Compound	Case	Method	Remark	Result
a Ge dangling bond (backed by three Ge) near the interface of GeO2 on Ge(001)	1.5 Å into the Ge from interface 2, total charge 0, reaction: Ge-H + HF → Ge-F + H2	RPBE	one path at one site in one model; not checked against measurements	energy of the transition state with respect to a lone neutral passivated site and a free HF molecule 1.98 eV; ΔE of the final state (reference: passivated site alone at q = 0 and free HF) 0.46 eV; reaction energy from isolated reactants to isolated products -0.08 eV
Ga dangling bond with two As and one O back-bond near the Al₂O₃/Ga-terminated GaAs(001) interface	0.8 Å into the GaAs from interface 1, the upper cation-terminated (001) face of GaAs against Al2O3, total charge 0, reaction: among the atoms of Ga-H + HF, a step that breaks Ga-H, Al-O, Al-O, O-Al and F-H and forms Ga-O, O-Al, O-Al, Al-F, Al-F, Al-O, Al-O and H-H	HISS	one path at one site in one model; a more direct path may be much lower; a doubtful saddle; no saddle lies above both ends; not checked against measurements	energy of the transition state with respect to a lone neutral passivated site and a free HF molecule 0.79 eV